{"formula": "tetragonal Ni5Zn4Si", "sg": "#123", "xc": "GGA-PBE", "crystallographic density D_x [g/cm^3]": 8.085, "average nearest-neighbour interatomic distance [Å]": 2.477, "lattice parameter along the a axis [Å]": 2.728, "cell length c [Å]": 16.09, "mean distance between the silicon site and the 8 closest atoms [Å]": 2.364}
{"formula": "orthorhombic GaSc5N6", "sg": "#38", "xc": "GGA-PBEsol", "volume [Å^3/atom]": 13}
{"formula": "pyrite-type CdSe2", "sg": "#205", "case": "biaxial ε_∥ = -1%, (001) plane", "xc": "PET-OMat-S (machine-learned potential)", "E_strain [meV per atom]": 0.911, "⟨σ_∥⟩ (tension positive) [GPa]": -0.598}
{"formula": "monoclinic ordered GaAl0.5In0.5Se3", "sg": "#8", "xc": "SevenNet-l3i5 (machine-learned potential)", "volume [Å^3/atom]": 27}
{"formula": "orthorhombic TaWMo2Si8", "sg": "#35", "xc": "r²SCAN+rVV10", "volume [Å^3/atom]": 14}
{"formula": "Hf3TiNb2N6", "sg": "C2/m", "case": "+3% uniaxial strain along [001], other dimensions held", "xc": "TPSS", "calculated band gap E_g [eV]": 0.0}
{"formula": "monoclinic Nb2MoVO8", "sg": "#6", "case": "-2% [100] uniaxial strain", "xc": "GGA-PBEsol", "volume [Å^3/atom]": 11}
{"formula": "Heusler MnRh2Sn", "xc": "RPBE", "calculated band gap E_g [eV]": 0.0}
{"formula": "trigonal PbZnS2", "sg": "#156", "case": "lattice fixed to that of PbCdS2", "xc": "GGA-PBEsol", "average nearest-neighbour interatomic distance [Å]": 2.534, "mean distance between the zinc site and the 4 closest atoms [Å]": 2.459}
{"formula": "Si4GeSn3", "sg": "P2", "xc": "rVV10", "ΔE_f [eV/atom]": 0.1}
{"formula": "trigonal LaBiSc2O6", "sg": "#164", "xc": "DFT-LDA", "m_e* [m_e]": 0.52}
{"formula": "InAlPAs", "sg": "R3m", "xc": "DFT-LDA", "remark": "doubtful", "m_e* [m_e]": 0.08}